Computed values

- otherwise hydrogen-covered (110) surface of silicon, reaction GeH3SiH3(g) → GeH2SiH3* + H* (dissociative adsorption) at two bonded surface atoms (bare Si and bare Si), periodic cell with a 1.25 nm² cross section: rev-vdW-DF2//r2SCAN+rVV10 (remark: r2SCAN+rVV10 missed its lab check on barriers) E(TS) − E(adsorbed reactants) 0.38 eV, E(TS) − E(separated reactants) -0.16 eV, reverse activation barrier E_a,r 2.22 eV, overall kinetic barrier (largest E_later − E_earlier over all pairs of states) 0.38 eV
- polar Pca2₁ phase of HfO₂ with 12.5 cat.% Te, zero stress, one Hf₂₈Te₄O₆₄ special quasirandom structure (SQS): r2SCAN+rVV10 effective coordination number of tellurium 4.7, mean bond length at Te sites 2.071 Å, effective coordination number of hafnium 6.8, mean bond length at Hf sites 2.135 Å, effective coordination number of oxygen 3.3, mean bond length at O sites 2.128 Å
- gaseous GeH3(CF3), name: (trifluoromethyl)germane: PBE0-D3(BJ)//ωB97X-D3(BJ) (remark: not checked against measurements) first vertical ionization energy 11.70 eV, AIE 10.28 eV
- gas-phase dissociation HfCpF3⁻ → HfF3 + Cp⁻: ωB97M-V//ωB97X-D3(BJ) (remark: not checked against measurements; the ion is at best metastable; a dipole-bound anion wouldn't show in this basis) ΔE of dissociation at 0 K 2.50 eV
- uncovered (110) face of molybdenum, F atom (bonded to 3 Mo of the surface; one of 2 alike) of reacted XeF2 (split into Xe (on Mo) and 2 × F (on Mo)), coverage = 0.89/nm2: r2SCAN on r2SCAN+rVV10 geometries (remark: other products may be lower) ground-state partial charge on F from Bader analysis -0.76 e, Bader charge of F with the core hole (hole charge included) -0.09 e, Bader electrons gained by the adsorbate upon core-hole creation (overestimates the charge transfer) 0.35
- the gas-phase dissociative electron attachment e⁻ + Si(CF3)Cl → SiCl⁻ + CF3: r2SCAN-D4//ωB97X-D3(BJ) (remark: not checked against measurements) thermochemical threshold at 0 K 1.31 eV
- amorphous In-Ga-Zn-O (In:Ga:Zn = 2:1:1), O atom (bonded to 3 In; 3.43 Å from the defect) at an O vacancy holding one H (charge +1; as H on metal; the missing O was bonded to 2 In, 1 Ga and 1 Zn; nearest metals In at 2.1 Å, Zn at 2.2 Å, In at 2.2 Å, Ga at 2.5 Å and Zn at 3.0 Å): r2SCAN meta-GGA (remark: such values missed their lab check; a learned potential made the glass) ¹⁷O C_Q 4.14 MHz, electric field gradient asymmetry parameter 0.71
- transformation of Si(OH)₃(CH₂CH₃) plus HF into CH₃(CH₃) plus SiF(OH)₃ under aqueous conditions, solutes in molecular (undissociated) form, 1 M in pure water, implicit solvation only: LC-ωPBE-D3(BJ)/SMD//B3LYP-D4 (remark: checked against only a few measurements; the continuum hydrates HF too weakly) Gibbs free energy of reaction at 25 °C -134.8 kJ/mol
- CH surface species on C54-TiSi₂(131) with Si and Ti in the outermost layer (axis lengths a < b < c): r2SCAN+rVV10//rev-vdW-DF2 (remark: the same calculation in rev-vdW-DF2 missed its lab check) ΔE_form (ref. CH₄(g) and H₂(g)) 0.78 eV
- the gas-phase reaction GeH3(iPr) → GeH3 + iPr: PBE0-D3(BJ) bond dissociation enthalpy at 298 K 285.0 kJ/mol, reaction entropy ΔS_r (298 K, 1 bar) 177 J/(mol K)
- gas-phase electron-impact dissociative ionization e + Mo(CO)₂(NO) → Mo(CO)(NO)⁺ + CO + 2e: B2GP-PLYP-D3(BJ)//ωB97X-D3(BJ) (remark: not checked against measurements; spin-contaminated) thermochemical threshold at 0 K 9.09 eV
- Yb in place of Hf at the 180° domain wall on (010) in polar orthorhombic (Pca21) Hf0.5Zr0.5O2, with the tetragonal pattern reversed and the polar layers in register, which is locally Pbca, cations ordered in planes that alternate along c, charge -1, defect at (0, 0, 0) of the non-polar parent's cell, one defect per 53 Å² of wall, wall moving with oxygen crossing the cation plane: PBEsol on r2SCAN+rVV10 geometries (remark: not checked against measurements) barrier to domain-wall motion in the defect-free reference, same wall area 0.729 eV
- amorphous In-Ga-Zn-O (In:Ga:Zn = 2:3:1), O atom (bonded to 1 In, 2 Ga and 1 Zn at 1.84 to 2.25 Å), quenched, defect-free, sample ID 2: LAK on r2SCAN geometries (remark: such values missed their lab check; a learned potential made the glass) ¹⁷O C_Q 2.87 MHz
- solid Mo(C5H5)(CO)3H, molecular crystal, space group P21/c, 4 formula units per primitive cell: r2SCAN-D4//rev-vdW-DF2 (remark: the same calculation in rev-vdW-DF2 missed its lab check on differences between like compounds; melting and decomposition are ignored; this method overstates metal-organics' vapor pressures, on average over tenfold) log10 vapour pressure (Pa) at 0 °C 0.9, log10 vapour pressure (Pa) at 25 °C 2.1, log10 vapour pressure (Pa) at 50 °C 3.1, log10 vapour pressure (Pa) at 100 °C 4.8, sublimation point at 1 Torr 298 K
- single Pt adatom on free-standing pristine graphene under 4% biaxial tensile strain: r2SCAN+rVV10 (remark: this method missed its lab check) binding energy at the most stable site, relative to the free atom (positive = bound) 2.07 eV, saddle-point energy for permeation relative to the free atom 4.45 eV, energy relative to bulk Pt at its deepest site 4.04 eV, relative energy of the pass-through transition state (zero: Pt atom in its bulk) 10.56 eV
- clean NiSi(010) surface (indexed in Pnma with b as the shortest axis), S atom (bonded to 2 H, and to 2 Ni of the surface) of intact adsorbed H2S, coverage = 0.89/nm2: PBEsol ΔSCF on r2SCAN+rVV10 geometries (remark: its lab check passed, but had no case like this; the thin slab distorts; the surface is metastable, as it has a lower form; at best metastable, as a reacted form is lower; a bond of the surface opens) BE(S 2p3/2) relative to the Fermi edge with single-line experimental calibration 164.32 eV
- hydroxylated monoclinic ZrO2(-111), with 4.5 bridging OH per nm², carrying the product of O-H* + Ru(EtCp)2 → O-Ru(EtCp)* + EtCpH, reaction Ru(EtCp)* + H2 → RuH(EtCp)* + H* (with that H on an atom that held the fragment), lateral cell area: 1.33 nm²: r2SCAN+rVV10 (remark: the precursor's own reaction is doubtful) transition-state Bader charge of the reacting O atom -1.25 e, transition-state Bader charge of the reacting Ru atom 0.77 e
- non-crystalline In-Ga oxide of metal composition In:Ga = 3:1, O atom (bonded to 1 In and 2 Ga; 3.20 Å from the defect) at an O vacancy (charge 0; the missing O was bonded to 3 In and 1 Ga; nearest metals In at 1.9 Å, In at 2.2 Å, In at 2.5 Å, Ga at 3.1 Å and Ga at 3.5 Å): LAK on r2SCAN geometries (remark: such values missed their lab check; a learned potential made the glass; it may ionize in a larger cell; includes a lasting rearrangement of the glass) ¹⁷O C_Q 5.27 MHz
- gaseous Mo(NtBu)Cl⁺, triplet, cation of: (tert-butylimido)chloromolybdenum: ωB97X-D3(BJ) Mo partial atomic charge (Hirshfeld) 0.93 e, Hirshfeld (stockholder) charge of the t-BuN moiety 0.18 e, Cl partial atomic charge (Hirshfeld) -0.11 e, unpaired spin population on molybdenum from Hirshfeld analysis 2.05, Hirshfeld spin on the t-butylimido ligand -0.16, unpaired spin population on chlorine from Hirshfeld analysis 0.11
- the reaction Ru(acac)2* → Ru(CH3C(O)CHC(CH2)O)(acac)* + H* on Ru(0001), acac: acetylacetonate: harmonic transition-state theory on r2SCAN+rVV10//rev-vdW-DF2 (remark: the same calculation in rev-vdW-DF2 missed its lab check on barriers) log₁₀ of the forward rate constant k_f (s⁻¹) at 200 °C 12.7, log₁₀ of the forward rate constant k_f (s⁻¹) at 300 °C 12.8, log₁₀ of the forward rate constant k_f (s⁻¹) at 400 °C 12.9, log₁₀(k_−1/s⁻¹), reverse step, per site with θ = 1 for each reacting adsorbate, T = 300 °C 4.4
- amorphous In-Ga-Zn-O (In:Ga:Zn = 4:2:3), Ga atom (bonded to 4 O; 3.52 Å from the defect) at an O vacancy holding one H (charge +1; as H on metal; the missing O was bonded to 3 In; nearest metals In at 2.0 Å, In at 2.5 Å, Zn at 2.8 Å, In at 2.9 Å and In at 3.3 Å): HSE06 on r2SCAN geometries (remark: such values missed their lab check; a learned potential made the glass; the sign means little, as η is near 1) ⁷¹Ga quadrupole coupling C_Q (eQV_zz/h) 15.8 MHz
- gas-phase reaction IrCl(PF3)2 + SiH4 → IrH(PF3)2 + SiH3Cl: PBE0-D3(BJ) (remark: not checked against measurements) ΔH(298 K) of reaction 42.1 kJ/mol, reaction entropy ΔS_r (298 K, 1 bar) 33 J/(mol K)
- α-cristobalite SiO₂(101) surface with 4.9 single silanol groups per nm², Mo atom (in CH3Cl3MoO; bonded to O and 3 Cl, and to 2 O of the surface) of the adsorbed product of the step O-MoCl4* + MeOH → O-MoCl3(OMe)* + HCl (earlier: MoCl5 binds at O-H and loses Cl as HCl), coverage = 0.61/nm2: HSE06 ΔSCF on r2SCAN+rVV10 geometries (remark: not checked against measurements; the product may have lower forms; about the mean of a spin-split line; functionals disagree widely; less sure for a transition metal in a compound) core-level Mo 3d5/2 binding-energy shift (relative to Mo bonded to 6 C in gaseous hexacarbonylmolybdenum) 4.12 eV
- MgCl₂ (bulk) [R-3m], etch reaction MgCl2(s) + 2 PMe3(g) → MgCl2(PMe3)2(g): HSE06-D3(BJ)//r2SCAN+rVV10 (remark: only r2SCAN+rVV10 has a lab check's verdict) net reaction energy per atom removed 0.53 eV